an O vacancy with added N near the interface of amorphous ZrO2 on amorphous Al2O3, 0.1 Å into the amorphous Al2O3 from interface 1
functional: HISS
remark: one site in one model; a metastable level in HSE06; the defect moves or rebonds away from this site; includes a wider rearrangement of the stack; its depth differs with its charge; the same calculation in HSE06 missed its lab check
thermodynamic transition level ε(+3/+2) relative to the valence band maximum of amorphous ZrO2: 2.32 eV
thermodynamic transition level ε(+2/+1) relative to the valence band maximum of amorphous ZrO2: 2.08 eV